First-principles data

cubic MnCo2Pb (space group Fm-3m), ε = +1.5% along [001], all other strain components zero / PBEsol+SOC / N(E) within ~0.2 eV of E_F: 0.380 states/eV per atom / largest local magnetic moment (spin contribution): 3.247 μB / maximum magnitude of the site-projected orbital moment: 0.043 μB
tetragonal Sn3Pb3Se5Te (space group P4mm) / r²SCAN / ρ: 6.971 g cm⁻³ / mean NN distance: 2.903 Å / a-axis lattice constant: 4.361 Å / length of lattice vector c: 18.79 Å / ⟨d⟩ from the Pb site to its 6 NNs: 3.138 Å